With MS1, we obtain for neutral interstitial hafnium in tetragonal Hf5MoSi4 (P4/m) (30 atoms per supercell) a N(E) within ~0.4 eV of E_F of 0.492 states/eV per atom.
With HISS, we obtain for chlorine incorporated on the sulfur sublattice (site 1 of 3) in trigonal InS6Ti3 (P-3m1) (on 1 of 24 sublattice sites) a N(E) within ~0.4 eV of E_F of 0.322 states/eV per atom.
With r2SCAN, we obtain for hexagonal Ag2LaSn (P63/mmc) a N(E) within ~0.4 eV of E_F of 0.580 states/eV per atom.
With r2SCAN+SOC, we obtain for antimony incorporated on the germanium sublattice (site 6 of 8) in monoclinic Ge2Sn (Cm) (on 1 of 24 sublattice sites) a N(E) within ~0.4 eV of E_F of 0.176 states/eV per atom.
With SCAN+rVV10, we obtain for monoclinic Hf2Se8TaTi (P2/m) a N(E) within ~0.4 eV of E_F of 0.340 states/eV per atom.
Calculations on orthorhombic CuHfPd2 (Pmmn) with MS-B86bl yield a N(E) within ~0.4 eV of E_F of 0.402 states/eV per atom.
Calculations on tetragonal Al4MnRh3 (P4/mmm) with PBEsol yield a N(E) within ~0.4 eV of E_F of 0.420 states/eV per atom, a spin polarization near E_F of -44.67 % and a largest on-site spin moment of 1.653 μ_B.
Calculations on iron incorporated on the copper sublattice (site 1 of 2) in hexagonal AgCu6In (P-6m2) (on 1 of 18 sublattice sites) with PBEsol yield a N(E) within ~0.4 eV of E_F of 0.373 states/eV per atom, a spin polarization near E_F of -27.86 %, a total spin magnetic moment of the cell of 2.909 μ_B and a largest on-site spin moment of 2.691 μ_B.
Calculations on hafnium incorporated on the scandium sublattice (12-fold site) in tetragonal AuPd2Sc5 (I4/mcm) (on 1 of 20 sublattice sites) with AM05 yield a N(E) within ~0.4 eV of E_F of 1.203 states/eV per atom.
Calculations on Mg4CuGa (C2/c) with GAM yield a N(E) within ~0.4 eV of E_F of 0.373 states/eV per atom.
With r2SCAN, we obtain for monoclinic HgPb3Sn2Te6 (Pm) a N(E) within ~0.4 eV of E_F of 0.152 states/eV per atom.
With r2SCAN, we obtain for a neutral vacancy on the titanium sublattice (next to 1 C, 2 N and 3 O) in triclinic CN2O3Ti6 (P-1) (36 atoms per supercell) a N(E) within ~0.4 eV of E_F of 0.374 states/eV per atom.
Calculations on tetragonal HfN4Ti2V (P4mm) with HSE06 yield a N(E) within ~0.4 eV of E_F of 0.390 states/eV per atom.
With PBEsol, we obtain for orthorhombic NiScSi3 (Cmmm) a N(E) within ~0.4 eV of E_F of 0.250 states/eV per atom.
Calculations on Pt substituting for Ru (next to 5 Ni, 3 Ru and 6 Si) in RuNiSi (P3m1) (8.33% Pt) with HSE06 yield a N(E) within ~0.4 eV of E_F of 0.384 states/eV per atom.
Calculations on mercury incorporated on the zinc sublattice in tetragonal Cu6PtZn (P4/mmm) (on 1 of 4 sublattice sites) with r2SCAN yield a N(E) within ~0.4 eV of E_F of 0.280 states/eV per atom.
With BEEF-vdW, we obtain for tantalum incorporated on the niobium sublattice (site 3 of 4) in orthorhombic C2N5Nb4V3 (Imm2) (25% Ta-doped) a N(E) within ~0.4 eV of E_F of 0.558 states/eV per atom, a spin polarization near E_F of 9.88 %, a total spin magnetic moment of the cell of 1.321 μ_B and a largest on-site spin moment of 1.166 μ_B.
Calculations on Sb substituting for Au in L12 AuCu3 (Pm-3m) (1 in 8) with r2SCAN yield a N(E) within ~0.4 eV of E_F of 0.280 states/eV per atom.
Calculations on SrMgZnGa2 (I-4m2) with HSE06 yield a N(E) within ~0.4 eV of E_F of 0.357 states/eV per atom, a Voigt–Reuss–Hill shear modulus of 33.88 GPa, an isotropic Young's modulus in the Voigt–Reuss–Hill (VRH) scheme of 81.98 GPa, a single-crystal elastic constant C11 of 92.59 GPa, a single-crystal elastic constant C12 of 14.80 GPa and a single-crystal elastic constant C13 of 30.74 GPa.
With HSE06, we obtain for platinum incorporated on the copper sublattice in tetragonal Al4CuLa2Rh3 (P-4m2) (on 1 of 4 sublattice sites) a N(E) within ~0.4 eV of E_F of 0.578 states/eV per atom.
Calculations on cadmium incorporated on the aluminum sublattice (next to 6 Al, 2 Fe and 4 La) in orthorhombic Al4FeLa (Pmma) (on 1 of 16 sublattice sites) with r2SCAN yield a N(E) within ~0.4 eV of E_F of 0.601 states/eV per atom.
With LDA, we obtain for a neutral hafnium-on-zinc antisite defect in cubic HfWZn4 (F-43m) (24 atoms per supercell) a N(E) within ~0.4 eV of E_F of 0.591 states/eV per atom.
Calculations on cubic Cr4HfW (F-43m) with HSEsol yield a N(E) within ~0.4 eV of E_F of 0.585 states/eV per atom.
With HSE06, we obtain for orthorhombic AgAu4Ba2Sb3 (C222) a N(E) within ~0.4 eV of E_F of 0.241 states/eV per atom.
Calculations on orthorhombic In6La5Sr (Immm) with N12 yield a N(E) within ~0.4 eV of E_F of 0.877 states/eV per atom.
With r2SCAN, we obtain for monoclinic Ag3In (C2/m) a N(E) within ~0.4 eV of E_F of 0.297 states/eV per atom.
With vdW-DF-cx, we obtain for neutral interstitial platinum in tetragonal AlPt5Sn (P4/mmm) (28 atoms per supercell) a N(E) within ~0.4 eV of E_F of 0.453 states/eV per atom.
With r2SCAN, we obtain for a neutral vacancy on the scandium sublattice (next to 2 As and 4 Te) in monoclinic AsSc4Te4 (C2/m) (27 atoms per supercell) a N(E) within ~0.4 eV of E_F of 0.099 states/eV per atom.
With r2SCAN, we obtain for a neutral vacancy on the molybdenum sublattice in tetragonal MoRhZr2 (P4/mmm) (32 atoms per supercell) a N(E) within ~0.4 eV of E_F of 0.860 states/eV per atom.
Calculations on lutetium incorporated on the scandium sublattice in tetragonal LaO4Sc2 (I41/amd) (on 1 of 8 sublattice sites) with optB88-vdW yield a N(E) within ~0.4 eV of E_F of 0.409 states/eV per atom.
Calculations on monoclinic La3NSeTe (P21/m) with LDA yield a N(E) within ~0.4 eV of E_F of 0.441 states/eV per atom.
With OFR2, we obtain for Sb substituting for Bi in PtBi2 (P-3m1) (5.56% Sb) a N(E) within ~0.4 eV of E_F of 0.582 states/eV per atom.